Calculated properties

[r²SCAN shifted to the HSE06 gap] Zn4B2O7 (C2, no. 5): refractive index at long wavelengths = 1.66, electronic permittivity = 2.76, refractive index at 589 nm = 1.69, birefringence at long wavelengths = 0.037, birefringence at 589 nm = 0.040, Abbe number = 39
[r2SCAN] Zr2Cr4Zn3N3 (C2/c, no. 15): energy of formation = -0.72 eV per atom
[r2SCAN] PdAu5Zn6 (Immm, no. 71): interband ε2 (0.5 eV) = 48, interband ε2 (0.75 eV) = 25, interband ε2 (1 eV) = 9.5, interband ε2 (1.25 eV) = 4.8, interband ε2 (1.5 eV) = 3.6, interband ε2 (2 eV) = 3.9
[r2SCAN] IrZn3 (I4/mmm, no. 139): width of hyperbolic range = 0.00 eV, mean interband ε2 from 800 to 2500 nm = 31
[HSE06] Y2NiCoO6 (R-3, no. 148): sizes of the largest moments within atomic spheres (Ni) = 1.61 μB, sizes of the largest moments within atomic spheres (Co) = 1.24 μB
[r²SCAN+U] MnCr2AsO8 (Cmmm, no. 65): volume = 9.4 Å³ per atom
[r2SCAN] YZrCo4 (F-43m, no. 216): interband ε2 (3 eV) = 19, interband ε2 (5 eV) = 6.2
[r2SCAN] Ag2CuGaS4 (I-4, no. 82): electrons per atom (filled shells, Ga 4p) = 1.7, electrons per atom (filled shells, S 3p) = 4.7, band centre from the Fermi level (filled shells, S 3p) = -3.13 eV
[r²SCAN+rVV10] Rb2PdP2 (Cmcm, no. 63): energy of formation = -0.62 eV per atom
[r2SCAN] V4Mn2Ge3C3 (C2/c): energy of formation = -0.36 eV per atom
[r²SCAN + spin-orbit coupling] AgHgBr2Cl (P21/m, no. 11): r2SCAN gap with the coupling = 0.97 eV
[r2SCAN] TaFe4Zn (F-43m, no. 216): bulk modulus = 178 GPa